| Formula | Case | Functional | Remark | ΔEa,app (covered − clean), with gas-phase reference states [eV] |
|---|---|---|---|---|
| the reaction N2O* → NO* + N* on Mo(110) precovered with 2.3 acac per nm² | 1.75 nm² cell, acac: acetylacetonate | rev-vdW-DF2 | this method missed its lab check on clean surfaces' barriers; the layer has a lower arrangement that the search missed; the barrier may be too high, as the path starts above the reactants' lowest state; the layer rearranges into a higher form than its reference, and a lower one may exist; the clean surface's cell may differ in width; the clean surface's value is doubtful | 0.36 |
| the reaction Ru(Me-amd)2(CO)2* → Ru(Me-amd)2(CO)* + CO* on Ru(0001) precovered with 3.8 NH per nm² | 1.59 nm² cell, Me-amd: N,N'-dimethylacetamidinate | rev-vdW-DF2 | this method missed its lab check on clean surfaces' barriers; the clean surface was searched harder than the layer; it binds differently on the clean surface | 1.09 |
| CH₃CH₂I* → CH₂CH₂I* + H* on EtCp-precovered Rh(111) (1.9 EtCp/nm²) | supercell area of 1.57 nm² | optB88-vdW//rev-vdW-DF2 | the same calculation in rev-vdW-DF2 missed its lab check on clean surfaces' barriers; the barrier may be too high, as the path starts above the reactants' lowest state; only an estimate, as no saddle converged; a reactant or product has no intact minimum; the clean surface's cell may differ in width; further bonds break past the saddle | 1.05 |